First-principles data

calcium titanium oxide CaTi2O4 in Cmcm, Al_Ti, 1 of 12 replaced | DFT-r2SCAN | substitution energy 0.21 eV
Ag4CdGe2S7 in Cc, Si substituting for S (site 7 of 7), 1 in 14 | rev-vdW-DF2 (remark: doubtful: it includes the strain energy of another functional's geometry) | substitution energy 2.16 eV
zinc selenide ZnSe in R3m, Ag_Zn (site 1 of 3), 1 of 12 replaced | OFR2 (remark: doubtful: it includes the strain energy of another functional's geometry) | substitution energy 1.97 eV
Mn2AlB2 MAB phase in Cmmm, Pd substituting for Al, 1 in 5 | DFT-r2SCAN (remark: doubtful) | substitution energy -0.30 eV
barium lanthanum ruthenium oxide Ba2LaRuO6 in R-3, Ta_Ba, 1 of 6 replaced | PET-OMat-S (machine-learned potential) | substitution energy 0.42 eV
MoSi7C8 in I-4m2, Bi_Si (site 2 of 2), 1 of 14 replaced | DFT-r2SCAN | substitution energy 5.66 eV
InGa3Te3Se in P3m1, Hg_Ga (site 1 of 3), 1 of 12 replaced | r²SCAN+D3(BJ) (remark: doubtful) | substitution energy 1.14 eV
Ti4AuC2As in P-6m2, Li_Au, 1 of 4 replaced | DFT-PBEsol | substitution energy 0.94 eV
Hf3Zr3CN3 in P1, Ta_Zr (next to 2 C and 4 N), 1 of 9 replaced | BEEF-vdW (remark: doubtful: it includes the strain energy of another functional's geometry) | substitution energy 1.19 eV
tantalum palladium sulfide Ta2PdS6 in C2/m, Se_S (site 2 of 3), 1 of 18 replaced | r²SCAN+D3(BJ)-ATM | substitution energy 0.42 eV
silver zinc gallium selenide AgZn2GaSe4 in Pm, P_Se (next to 1 Ga and 3 Zn), 1 of 16 replaced | DFT-r2SCAN | substitution energy 1.05 eV
In2GaP2As in Cm, Si substituting for P (site 2 of 4), 1 in 12 | DFT-PBEsol (remark: doubtful) | substitution energy 1.61 eV
tantalum niobium nitride TaNbN2 in P321, F_N (next to 2 Nb and 3 Ta), 1 of 18 replaced | PET-MAD-S 1.6 (machine-learned potential) | substitution energy 0.84 eV
Pd2BiO4 in P-1, In substituting for Bi, 1 in 4 | DFT-HSE06 | substitution energy 0.07 eV
BaCaTe4 in P4/nbm, Sc substituting for Ca, 1 in 8 | DFT-HSE06 (remark: doubtful: it includes the strain energy of another functional's geometry) | substitution energy 1.26 eV
W3Se2Te4 in P3m1, As_Se (site 2 of 2), 1 of 8 replaced | DFT (LDA) (remark: doubtful: it includes the strain energy of another functional's geometry) | substitution energy 1.34 eV
Hf3GeO8 in I-42m, Sc_Hf (8-fold site), 1 of 12 replaced | DFT-r2SCAN (remark: doubtful) | substitution energy 3.05 eV
cobalt aluminum silicide Co2AlSi2 in P-3m1, Sn_Si, 1 of 18 replaced | r²SCAN+SOC (remark: doubtful: it includes the strain energy of another functional's geometry) | substitution energy 1.64 eV
TiSn2S2Se4 in P-3m1, Sc substituting for Ti, 1 in 4 | r²SCAN+D3(BJ) (remark: doubtful) | substitution energy -0.83 eV
Hf2Ti2CN3 in P4/mmm, S substituting for C, 1 in 4 | DFT-PBEsol | substitution energy 0.26 eV
Rh-Au-Sn compound RhAuSn2 in P-3m1, Ru_Rh, 1 of 9 replaced | DFT-r2SCAN | substitution energy 1.00 eV
Cs4Cu2SbBi in Amm2, Zn_Cu, 1 of 8 replaced | DFT-r2SCAN | substitution energy 0.22 eV
calcium chromium manganese phosphide CaCrMnP2 in I-4m2, Na_Ca, 1 of 5 replaced | DFT-r2SCAN (remark: doubtful: it includes the strain energy of another functional's geometry) | substitution energy 1.46 eV
LiAlSi in F-43m, Sb substituting for Si, 1 in 16 | N12 | substitution energy 0.50 eV